r²SCAN predicts that Ba3Mg4Sn4 (space group Immm, orthorhombic) has a Ba 5d partial density of states at the Fermi level per eV per Ba atom of 0.17, a Sn 5s partial density of states at the Fermi level per eV per Sn atom of 0.010 and a Sn 5p partial density of states at the Fermi level per eV per Sn atom of 0.12.
r²SCAN predicts that Y4GaAl (space group C2/c, monoclinic) has a net magnetization of 0.3 μB/atom.
r²SCAN gives Ca2Al3O5(OH)3 (space group Cmce, orthorhombic) an elastic stiffness C44 of 54.3 GPa, an elastic stiffness C55 of 44.4 GPa and an elastic stiffness C66 of 49.6 GPa.
r²SCAN gives Gd5O4(TeO3)2Cl3 (space group C2/m, monoclinic) a mean atoms-in-molecules (AIM) charge on Gd of 2.18 e, a mean atoms-in-molecules (AIM) charge on Te of 2.37 e, a mean atoms-in-molecules (AIM) charge on Cl of -0.77 e and a mean atoms-in-molecules (AIM) charge on O of -1.33 e.